Calculated properties

crystal  space group  case  functional  remark  result
perovskite YTiO3  Pnma  -  r²SCAN+U  -  Y phonon band center 174 cm^-1; Ti phonon band center 306 cm^-1; O phonon band center 404 cm^-1
SrB4O6F2  P-1  -  DFT-r2SCAN  -  B–O nearest-neighbor distance 1.35 Å; B–F nearest-neighbor distance 1.44 Å; Sr–F nearest-neighbor distance 2.42 Å
ScAuGe  P63mc  -  DFT-r2SCAN  -  dω/dP of the highest-frequency phonon 3.7 cm-1/GPa; Gruneisen parameter of the highest phonon mode 1.58; lowest mode Grüneisen constant from 50 cm-1 upwards 1.51; bulk modulus 109 GPa
defect chalcopyrite CdAl2Te4  -  -  r²SCAN+rVV10  without LO-TO splitting  top zone-centre optical mode 331 cm^-1
AgHg2GaS4  I-42m  -  DFT-r2SCAN  signs depend on the cell's orientation  d14 coefficient -31.9 pC/N; d36 coefficient -12.2 pC/N
WO(P2O7)  C2/m  at T = 300 K  r²SCAN+rVV10  -  lattice thermal conductivity 4.7 W m⁻¹ K⁻¹; isotope-pure lattice thermal conductivity (LTC) 4.7 W m⁻¹ K⁻¹; lattice thermal conductivity of a polycrystal with 100 nm grains 3.4 W m⁻¹ K⁻¹; thermal diffusivity due to phonons 2.2 mm²/s; isochoric heat capacity Cv 2.18 MJ/(m³ K); heat-capacity-weighted anharmonic linewidth-to-frequency ratio in percent 2.1
PtGeO4  C2/m  valence-band holes  r²SCAN + SOC  -  peak thermoelectric power factor per relaxation time at 300 K 23 ×10¹⁰ W/(m K² s); peak thermoelectric power factor per relaxation time at 600 K 43 ×10¹⁰ W/(m K² s); peak thermoelectric power factor per relaxation time at 900 K 49 ×10¹⁰ W/(m K² s)
CaAs2O6  P-31m  mobile electrons  HSE06 + SOC  -  peak thermoelectric power factor per relaxation time at 300 K 2.8 ×10¹⁰ W/(m K² s); peak thermoelectric power factor per relaxation time at 600 K 7.8 ×10¹⁰ W/(m K² s); peak thermoelectric power factor per relaxation time at 900 K 14 ×10¹⁰ W/(m K² s)
AgBiOSe  P4/nmm  -  DFT-r2SCAN  -  E_form -0.71 eV per atom
Cs3GeF7  P4/mbm  holes  HSE06 + SOC  -  Seebeck coefficient (1e+18 cm⁻³ doping, 300 K) 796 μV/K; Seebeck coefficient (1e+19 cm⁻³ doping, 300 K) 597 μV/K; Seebeck coefficient (1e+20 cm⁻³ doping, 300 K) 399 μV/K; Seebeck coefficient (1e+21 cm⁻³ doping, 300 K) 196 μV/K
K2CuP  Cmcm  mobile electrons  HSE06 + SOC  -  Seebeck coefficient (1e+18 cm⁻³ doping, 300 K) -400 μV/K; Seebeck coefficient (1e+19 cm⁻³ doping, 300 K) -211 μV/K; Seebeck coefficient (1e+20 cm⁻³ doping, 300 K) -68 μV/K
BiGaRh2S6  P21/m  mobile electrons  HSE06 + SOC  -  Seebeck coefficient (1e+18 cm⁻³ doping, 300 K) -618 μV/K; Seebeck coefficient (1e+19 cm⁻³ doping, 300 K) -420 μV/K; Seebeck coefficient (1e+20 cm⁻³ doping, 300 K) -224 μV/K; Seebeck coefficient (1e+21 cm⁻³ doping, 300 K) -61 μV/K
double perovskite Sr2YNbO6  -  -  DFT-r2SCAN  -  hole Fröhlich polaron binding energy 616 meV; binding energy E_b of the Frohlich electron polaron 199 meV
PbFCl-type SrClF  -  at T = 300 K  DFT-r2SCAN  -  ω at 50% κ_ph accumulation (100 nm grains) 86 cm^-1; ω at 90% κ_ph accumulation (100 nm grains) 238 cm^-1
SnPO3F  P21/c  electrons  HSE06 + SOC  -  peak thermoelectric power factor per relaxation time at 300 K 3.3 ×10¹⁰ W/(m K² s); peak thermoelectric power factor per relaxation time at 600 K 9.3 ×10¹⁰ W/(m K² s); peak thermoelectric power factor per relaxation time at 900 K 16 ×10¹⁰ W/(m K² s)
CaCuScSe3  P21/m  -  DFT-r2SCAN  -  static k value 17.4
CaLa2S4  I-42d  at T = 300 K  DFT-r2SCAN  -  cubic anharmonicity of the forces at classical thermal amplitudes as a percentage of the harmonic term 16; 100 × τ_4ph⁻¹/τ_total⁻¹ for heat-carrying modes 9; percentage contribution of tunneling to thermal conductivity 14
MgTa3Ru4  I4/mmm  -  PBEsol + SOC  -  electron-phonon coupling strength 0.41; partial λ of the lowest three phonon branches relative to λ_tot 18 %; superconducting T_c 0.36 K; anisotropic superconducting transition temperature 0.84 K; T_c^McMillan 0.41 K; superconducting transition temperature from the Allen–Dynes formula 0.42 K
MgHgSe2  Pmn21  -  r²SCAN+rVV10  -  vib. free energy (50 K) 25 meV per atom; vib. free energy (100 K) 17 meV per atom; vib. free energy (200 K) -10 meV per atom; vib. free energy (298 K) -49 meV per atom; vib. free energy (600 K) -210 meV per atom; vib. free energy (1000 K) -484 meV per atom
tetragonal SiS2  I-42d  -  DFT-r2SCAN  -  ion-clamped dielectric constant 4.85; lattice contribution to the static dielectric constant 2.22; index of refraction 2.20; linear birefringence 0.025; normal-incidence reflectance below the band gap 0.141; electronic dipole polarizability 8.99 Å³ per formula unit
Ba3SrMg2Te2O12  R3m  -  DFT-r2SCAN  -  maximum longitudinal piezoelectric stress coefficient 0.19 C m⁻²; maximum longitudinal piezoelectric strain coefficient 0.9 pC/N; maximum piezoelectric strain constant in shear 1.6 pC/N; absolute hydrostatic piezoelectric constant d_h 0.2 pC/N; maximum longitudinal piezoelectric voltage coefficient g_33* 6.4 mV m/N; (k_t²)_max 0.1 %
Pd3P2Se6S2  P-3m1  at T = 300 K  r²SCAN+rVV10  -  lattice thermal conductivity 1.7 W m⁻¹ K⁻¹; isotope-pure lattice thermal conductivity (LTC) 1.7 W m⁻¹ K⁻¹; lattice thermal conductivity of a polycrystal with 100 nm grains 1.1 W m⁻¹ K⁻¹; thermal diffusivity due to phonons 1.1 mm²/s; isochoric heat capacity Cv 1.50 MJ/(m³ K); heat-capacity-weighted anharmonic linewidth-to-frequency ratio in percent 1.0
CaLu2O4  Fd-3m  mobile electrons  r²SCAN + SOC  -  (PF/τ)_max (300 K, abs(S) ≥ 100 μV/K) 2.6 ×10¹⁰ W/(m K² s); (PF/τ)_max (600 K, abs(S) ≥ 100 μV/K) 7.3 ×10¹⁰ W/(m K² s); (PF/τ)_max (900 K, abs(S) ≥ 100 μV/K) 17 ×10¹⁰ W/(m K² s)
HfZrO4  I41/a  -  DFT-r2SCAN  -  ion-clamped dielectric constant 4.90; lattice contribution to the static dielectric constant 69.3; index of refraction 2.21; linear birefringence 0.120; normal-incidence reflectance below the band gap 0.143; electronic dipole polarizability 9.06 Å³ per formula unit
chalcopyrite Ga2AsP  I-42d  arsenic 3d core state, reference: arsenic, in space group 166  DFT-r2SCAN  -  E_B referred to the valence-band maximum (VBM) 40.36 eV; core-level ΔE_b -1.34 eV; initial-state contribution to the core-level shift -1.68 eV; screening contribution to the core-level shift 0.34 eV
Na2Te4O9  P-1  -  DFT-r2SCAN  -  ion-clamped dielectric constant 3.86; lattice contribution to the static dielectric constant 13.8; index of refraction 1.96; linear birefringence 0.304; normal-incidence reflectance below the band gap 0.106; electronic dipole polarizability 27.3 Å³ per formula unit
AgCd2GaO4  I-42m  -  DFT-r2SCAN  -  E_form -1.26 eV per atom
CsAc3F10  Fm-3m  -  DFT-r2SCAN  -  hull distance 43 meV per atom; cohesive energy E_c 5.73 eV per atom; D_calc 6.33 g/cm^3; energy of formation including the spin-orbit interaction -4.293 eV per atom
Mg2OS  Pmmn  mobile electrons  r²SCAN + SOC  -  Seebeck coefficient (1e+18 cm⁻³ doping, 600 K) -528 μV/K; Seebeck coefficient (1e+19 cm⁻³ doping, 600 K) -332 μV/K; Seebeck coefficient (1e+20 cm⁻³ doping, 600 K) -157 μV/K; Seebeck coefficient (1e+21 cm⁻³ doping, 600 K) -56 μV/K
NdIrSi3  I4mm  -  DFT-r2SCAN  -  plasma frequency ω_p 4.1 eV; v_F,rms 0.64 ×10⁶ m/s; total DOS at the Fermi level (both spins) 0.27 per eV per atom; electron-phonon coupling strength 0.44; transport EPC parameter 0.43; phonon energy at 50% of the integrated transport EPC strength λ_tr 18 meV
CuCd2GaS4  Cm  -  DFT-r2SCAN  -  atomic volume 21.9 Å3/atom
AgNb3O8  Ibam  mobile electrons  r²SCAN + SOC  -  Seebeck coefficient (1e+18 cm⁻³ doping, 600 K) -687 μV/K; Seebeck coefficient (1e+19 cm⁻³ doping, 600 K) -489 μV/K; Seebeck coefficient (1e+20 cm⁻³ doping, 600 K) -292 μV/K; Seebeck coefficient (1e+21 cm⁻³ doping, 600 K) -109 μV/K